## bare Pt(111) surface, surface Pt atom (bonded to 9 Pt, and to C of the adsorbate; 0.1 Å above the adsorbate-free surface's top heavy atom; one of 3 alike) beside the adsorbed product of the step CCTBA → CO* + C11H10Co2O5* (CCTBA dissociates at its Co-C bond), θ = 0.94 nm⁻²
r²SCAN+rVV10 results
remark: the program warned about the relaxation's electronic state; the product may have lower forms
shortest bond length Pt-Pt: 2.70 Å
longest bond length Pt-Pt: 2.85 Å
bond length Pt-C (to the adsorbate): 2.08 Å